When a sheet of Pd2S3 in Pmmn (1 layer) is calculated with HSE06+D3, the computed minimum direct band gap is 1.598 eV.
When the (110) surface of MgRuIrSn in F-43m (6.7 Å film) is calculated with hybrid DFT (HSE06), the density of states within about 0.2 eV of the Fermi energy is 0.286 states/eV per atom.
When the GaIrSc (100) surface in Pnma (12.6 Å film) is calculated with DFT (LDA), the work function is 3.01 eV.
We ran DFT (LDA) on a (100)-oriented film of Ga2Pt2Zn (about 14 Å thick (on the ordered crystal's own axes)) and found that its density of states within about 0.2 eV of the Fermi energy is 0.363 states/eV per atom.